Calculated properties

| Compound | Space group | System | Method | Remark | Result |
|---|---|---|---|---|---|
| TaNb5N6 | P-6m2 | - | LDA | - | D(E) averaged from about 0.4 eV below to about 0.4 eV above EF 0.212 states/eV per atom |
| ordered CuGa₀.₅Al₀.₅O₂ | P3̄m1, trigonal | -1% [112̄0] uniaxial strain | SevenNet-0 (machine-learned potential) | - | V/N 10.7 Å^3/atom |
| ordered ScGa₀.₅Al₀.₅O₃ | P6̄m2, hexagonal | pressure: 12 GPa | GLLB-SC | - | reciprocal of the direction-averaged inverse hole effective mass 1.453 m₀ |
| CuCo2MnGe2 | P-3m1 | +2.25% shear strain between [1-100] and [0001] | PBEsol | - | D(E) averaged from about 0.2 eV below to about 0.2 eV above EF 0.794 states/eV per atom; spin polarization near EF -18.22 %; maximum local spin moment 2.819 Bohr magnetons; strain energy 0.579 meV atom⁻¹; shear stress σs 0.696 GPa |
| HfZrTi2O8 | P2 | - | PBEsol | - | V/N 11.2 Å^3/atom |
| Zr₂PbCaO₆ | I4̄2m, tetragonal | - | RPBE | doubtful | electron effective mass m* 0.52 m₀ |
| aluminum sulfide (Al₂S₃) | Cc, monoclinic | - | MACE-MPA-0+D3(BJ) (machine-learned potential) | - | V/N 21.2 Å^3/atom |
| VTaN₂ | P3m1, trigonal | - | LDA | - | D(E) averaged from about 0.2 eV below to about 0.2 eV above EF 0.457 states/eV per atom; mean carrier speed at the Fermi energy 2.521 10⁵ m/s |
| VTiO₄ | I4̄m2, tetragonal | - | PBE | - | magnetic moment 0.17 Bohr magnetons per atom |
| V₃Ta₃B₈ | Cm, monoclinic | (001) in-plane biaxial strain of -3.6%, no out-of-plane cell relaxation | r2SCAN | - | nearest-neighbor distance averaged over all atoms 1.953 angstrom; min. Ta–1NN distance 2.257 angstrom; distance from Ta to its farthest first-shell neighbor 2.418 angstrom |
| Si₅C₃Ge₂ | Imm2, orthorhombic | pressure: 3 GPa | GFN1-xTB (tight binding) | doubtful: it relaxed to a cell whose proportions differ from the given one's by over 8% | V/N 15.3 Å^3/atom |
| MoZr₃N₄ | Cmmm, orthorhombic | - | PBE+rVV10L | - | calculated bandgap 0.00 eV |
| CdSnSeTe | P4/mmm, tetragonal | - | PET-OMAD-S (machine-learned potential) | - | lowest zone-center optical phonon frequency (negative if imaginary) -43.51 cm^-1 |
| Sn₉Ga₄Mn₄Ca₇ | P4/m, tetragonal | - | PBE | - | calculated band gap on the k-point mesh, which may exceed the true gap (0 if below 0.1 eV) 0.00 eV |
| SnMn₃ | P6₃/mmc, hexagonal | ferromagnetic configuration | PBE | doubtful | D(E) averaged from about 0.2 eV below to about 0.2 eV above EF 0.892 states/eV per atom; spin polarization near EF 15.05 % |
| BaPbFeO3 | Imm2 | at 2.5 GPa | PBEsol | - | unit-cell parameter a 3.701 angstrom; unit cell dimension b 3.919 angstrom; cell length c 13.03 angstrom; mass density 7.880 g/cm3; nearest-neighbor distance averaged over all atoms 2.103 angstrom; average distance from the Fe site to its 4 nearest neighbors 1.904 angstrom |